DFT results

- cubic Y2O3 (Ia-3), Sb on Y's site, charge +1, spin 1/2, on the Y site with 6 O at a mean 2.28 Å, about C3 symmetry, nucleus: Y with 6 O at 2.24 to 2.33 Å, 4.01 Å from the atom with the most spin, mean of 3 alike: PBEsol on HSE06 geometries (remark: this charge is never the stable one; the isotropic part lacks core polarization) ⁸⁹Y isotropic hyperfine coupling constant -2.73 MHz, axial component b of the ⁸⁹Y hyperfine tensor (where A∥ = a + 2b) -0.33 MHz